Mo (space group Im-3m), randomly distributed Hf_Mo substitutional defects, 12.0 per 100 lattice sites by r2SCAN on PBEsol geometries → approximate relative contribution of molybdenum to the PDOS at EF 90 %, approximate relative contribution of hafnium to the PDOS at EF 10 %
NiAl (space group Pm-3m), randomly distributed Rh_Ni substitutional defects, 2.8 per 100 lattice sites, or 6% of the Ni sites by r2SCAN on PBEsol geometries → approximate relative contribution of nickel to the PDOS at EF 86 %, approximate relative contribution of aluminum to the PDOS at EF 8 %, approximate relative contribution of rhodium to the PDOS at EF 6 %
NiSi2 (space group Fm-3m), randomly distributed Al_Si substitutional defects, 2.9 per 100 lattice sites, or 4% of the Si sites by r2SCAN on PBEsol geometries → approximate relative contribution of nickel to the PDOS at EF 66 %, approximate relative contribution of silicon to the PDOS at EF 34 %, approximate relative contribution of aluminum to the PDOS at EF 1 %
CaSi (space group Cmcm), randomly distributed Ca_Si substitutional defects, 6.2 per 100 lattice sites, or 12% of the Si sites by r2SCAN on PBEsol geometries (remark: many defects may have changed form on relaxing) → approximate relative contribution of calcium to the PDOS at EF 75 %, approximate relative contribution of silicon to the PDOS at EF 25 %
Ru (space group P63/mmc), randomly distributed Mg_Ru substitutional defects, 3.1 per 100 lattice sites by r2SCAN on PBEsol geometries → approximate relative contribution of ruthenium to the PDOS at EF 100 %, approximate relative contribution of magnesium to the PDOS at EF 0.0 %
CuAl2 (space group I4/mcm), randomly distributed Ge_Al substitutional defects, 11.9 per 100 lattice sites, or 18% of the Al sites by r2SCAN on PBEsol geometries → approximate relative contribution of copper to the PDOS at EF 50 %, approximate relative contribution of aluminum to the PDOS at EF 34 %, approximate relative contribution of germanium to the PDOS at EF 16 %